hafnium zirconium niobium sulfide (HfZrNbS₆) in P312, no. 149 was studied in rVV10, where its D(E) averaged from about 0.2 eV below to about 0.2 eV above E_F equals 0.515 states/eV per atom, its VRH shear modulus G equals 27.04 GPa, its Hill-averaged Young's modulus equals 66.78 GPa, its elastic stiffness coefficient c11 equals 136.9 GPa, its elastic stiffness coefficient c12 equals 28.19 GPa and its elastic stiffness coefficient c13 equals 12.03 GPa. A slab cut parallel to the (001) plane of yttrium platinum germanide (YPt₄Ge) (approximately 14 Å thick, indexed in the ordered unit cell, with Lu on the outermost Y sites) was studied in WC, where its D(E) averaged from about 0.2 eV below to about 0.2 eV above E_F equals 0.409 states/eV per atom. Within vdW-DF, the (001) surface of Ba4InO in I41/a (13.5 Å film) is found to have a D(E) averaged from about 0.2 eV below to about 0.2 eV above E_F of 1.003 states/eV per atom. Within DFT (r2SCAN), intermetallic Zr₃Fe(100) in Cmcm, no. 63 (t_film = 6.5 Å) (remark: doubtful: the cells may be in different spin or electronic states, so their differences needn't come from the stated change) is found to have a D(E) averaged from about 0.2 eV below to about 0.2 eV above E_F of 0.999 states/eV per atom. intermetallic PtAu(100) in Cmmm, no. 65 (t_film = 6.9 Å) was studied in r²SCAN+SOC, where its D(E) averaged from about 0.2 eV below to about 0.2 eV above E_F equals 0.703 states/eV per atom. intermetallic Pt₃Ni₂Au(110) in P4/mmm, no. 123 (t_film = 7.7 Å) was studied in DFT-PBEsol, where its D(E) averaged from about 0.2 eV below to about 0.2 eV above E_F equals 1.421 states/eV per atom, its spin polarisation in the vicinity of the Fermi level equals -48.68 % and its maximum atom-resolved spin moment equals 0.779 μB. Within optB88-vdW, the (10-10) facet of barium copper silicide (BaCu₂Si) in P6₃/mmc, no. 194 (t_film = 7.2 Å) (remark: doubtful) is found to have a D(E) averaged from about 0.2 eV below to about 0.2 eV above E_F of 0.295 states/eV per atom. intermetallic Zr₄AgZn(110) in P4/mmm, no. 123 (t_film = 9.2 Å) was studied in hybrid DFT (HSE06), where its D(E) averaged from about 0.2 eV below to about 0.2 eV above E_F equals 0.794 states/eV per atom.